Calculated properties

At the Stillinger-Weber (force field) level, HgS3Se3Zn5 (space group #156) shows a c44 of 27.59 GPa, a Poisson's ratio (Voigt–Reuss–Hill average) of 0.328, a polycrystalline longitudinal sound velocity of 4.630 km s⁻¹, a shear sound speed (polycrystalline) of 2.343 km s⁻¹ and a Debye temperature from elastic wave velocities of 278.3 K. According to MACE-MPA-0 (machine-learned potential), AuSnSr (space group #194) has a c44 of 24.21 GPa, a Poisson's ratio (Voigt–Reuss–Hill average) of 0.268, a polycrystalline longitudinal sound velocity of 2.917 km s⁻¹, a shear sound speed (polycrystalline) of 1.641 km s⁻¹ and a Debye temperature from elastic wave velocities of 178.2 K. At the PET-OMAD-S (machine-learned potential) level, BaB2C2 (space group I4/mcm) shows a c44 of 53.23 GPa, a Poisson's ratio (Voigt–Reuss–Hill average) of 0.226, a polycrystalline longitudinal sound velocity of 7.133 km s⁻¹, a shear sound speed (polycrystalline) of 4.247 km s⁻¹ and a Debye temperature from elastic wave velocities of 595.5 K. At the PET-MAD-S 1.6 (machine-learned potential) level, C2ScY3 (space group #166) shows a c44 of 20.48 GPa, a maximum phonon frequency at Γ (simulation cell) of 497.3 cm⁻¹, an energy relative to the composition-weighted average of Y2C and Sc2C in their R-3m forms of 11.43 meV per atom, a Poisson's ratio (Voigt–Reuss–Hill average) of 0.227, a polycrystalline longitudinal sound velocity of 4.769 km s⁻¹ and a shear sound speed (polycrystalline) of 2.835 km s⁻¹. According to MACE-MPA-0 (machine-learned potential), Al4Ga2YZn (space group #123) has a c44 of 30.71 GPa, a Poisson's ratio (Voigt–Reuss–Hill average) of 0.326, a polycrystalline longitudinal sound velocity of 4.940 km s⁻¹, a shear sound speed (polycrystalline) of 2.513 km s⁻¹ and a Debye temperature from elastic wave velocities of 316.3 K. At the GGA-PBEsol level, Cd2In2O5 (space group #160) shows a c44 of 22.60 GPa, a Poisson's ratio (Voigt–Reuss–Hill average) of 0.405, a polycrystalline longitudinal sound velocity of 4.974 km s⁻¹, a shear sound speed (polycrystalline) of 1.987 km s⁻¹ and a Debye temperature from elastic wave velocities of 274.1 K. According to PET-OMat-S (machine-learned potential), In2LiS2Sb (space group #119) has a c44 of 21.73 GPa, a Poisson's ratio (Voigt–Reuss–Hill average) of 0.282, a polycrystalline longitudinal sound velocity of 3.687 km s⁻¹, a shear sound speed (polycrystalline) of 2.031 km s⁻¹ and a Debye temperature from elastic wave velocities of 223.5 K. According to SevenNet-0 (machine-learned potential), In2Ni3Te2 (space group #166) has a c44 of 26.57 GPa, a Poisson's ratio (Voigt–Reuss–Hill average) of 0.359, a polycrystalline longitudinal sound velocity of 3.071 km s⁻¹, a shear sound speed (polycrystalline) of 1.440 km s⁻¹ and a Debye temperature from elastic wave velocities of 179.2 K. At the PET-OMat-S (machine-learned potential) level, CN2Nb2Ti (space group #139) shows a c44 of 106.3 GPa, a Poisson's ratio (Voigt–Reuss–Hill average) of 0.262, a polycrystalline longitudinal sound velocity of 8.055 km s⁻¹, a shear sound speed (polycrystalline) of 4.572 km s⁻¹ and a Debye temperature from elastic wave velocities of 682.8 K. According to MACE-MPA-0 (machine-learned potential), CuNi3Si2 (space group #191) has a c44 of 64.63 GPa, a Poisson's ratio (Voigt–Reuss–Hill average) of 0.285, a polycrystalline longitudinal sound velocity of 6.326 km s⁻¹, a shear sound speed (polycrystalline) of 3.469 km s⁻¹ and a Debye temperature from elastic wave velocities of 487.8 K. At the PET-MAD-S 1.6 (machine-learned potential) level, Ga6LaSi (space group #123) shows a c44 of 39.89 GPa, a Poisson's ratio (Voigt–Reuss–Hill average) of 0.332, a polycrystalline longitudinal sound velocity of 4.187 km s⁻¹, a shear sound speed (polycrystalline) of 2.100 km s⁻¹ and a Debye temperature from elastic wave velocities of 260.5 K. According to PET-MAD-S 1.6 (machine-learned potential), In6PSb5 (space group #156) has a c44 of 16.42 GPa, a Poisson's ratio (Voigt–Reuss–Hill average) of 0.304, a theoretical Vickers hardness (H_v, empirical model) of 3.109 GPa, a polycrystalline longitudinal sound velocity of 3.639 km s⁻¹, a shear sound speed (polycrystalline) of 1.933 km s⁻¹ and a Debye temperature from elastic wave velocities of 199.8 K.